{"compound": "TiVS4", "space_group": "P2/m, No. 10", "system": "two-dimensional (2D) nanosheet, 1-layer slab", "method": "PBE+D3(BJ)", "net magnetic moment μ [μ_B/atom]": 0.09}
{"compound": "CuCrSe2", "space_group": "R3m", "system": "(11-20) surface, 7.4 Å film", "method": "DFT-r2SCAN", "net magnetic moment μ [μ_B/atom]": 0.75}
{"compound": "MnCuZn2 (110) surface", "space_group": "P4/mmm, No. 123", "system": "film thickness 3.8 Å", "method": "DFT-PBE", "net magnetic moment μ [μ_B/atom]": 0.95}
{"compound": "NiAs-type chromium monoantimonide", "method": "r2SCAN+rVV10", "net magnetic moment μ [μ_B/atom]": 1.50}
{"compound": "spinel ZnNi2O4", "method": "DFT (LDA)", "net magnetic moment μ [μ_B/atom]": 0.26}
{"compound": "LaMnCoGe", "space_group": "R3m, No. 160", "method": "DFT-PBEsol", "net magnetic moment μ [μ_B/atom]": 0.67}
{"compound": "CoNi2", "system": "(0001) slab, film thickness ~12 Å, {111}-oriented with respect to the parent cubic axes, Cu in place of the outermost Ni", "method": "DFT (LDA)", "net magnetic moment μ [μ_B/atom]": 0.72}
{"compound": "PtCoAl (100) surface", "space_group": "I4mm, No. 107", "system": "film thickness 4.1 Å", "method": "DFT (LDA)", "net magnetic moment μ [μ_B/atom]": 0.56}
{"compound": "Ti3MoCo8", "space_group": "P-4m2", "method": "DFT-PBEsol", "net magnetic moment μ [μ_B/atom]": 0.22}
{"compound": "CuAu-type NiPt (110) surface", "system": "film thickness 3.8 Å", "method": "DFT-PBE", "net magnetic moment μ [μ_B/atom]": 0.65}
{"compound": "CoFe", "space_group": "Cmmm, No. 65", "measured": "CoFe (phase not stated): saturation moment per atom 2.4 μB (293 K)", "method": "DFT-PBEsol", "net magnetic moment μ [μ_B/atom]": 2.19}
{"compound": "CoCuAl", "system": "(100) slab, thickness of about 7 Å, with substitution of the outermost Al by Sn", "method": "DFT-PBEsol", "net magnetic moment μ [μ_B/atom]": 0.15}